## NiMn (space group No. 123), on the lattice of NiPt
PBE results
density of electronic states g(E) within roughly 0.2 eV on either side of the Fermi level: 0.637 states/eV per atom
mean magnitude of the group velocity on the Fermi surface: 4.420 10⁵ m/s
spin polarization P close to the Fermi level: -31.20 %
maximum atom-resolved spin moment: 3.569 μB

## Ir2NiCuAl4 (space group No. 65), -1.2% uniaxial strain along [010]
PBE results
density of electronic states g(E) within roughly 0.2 eV on either side of the Fermi level: 0.308 states/eV per atom
strain energy: 0.665 meV/atom
uniaxial stress (tension positive): -1.401 GPa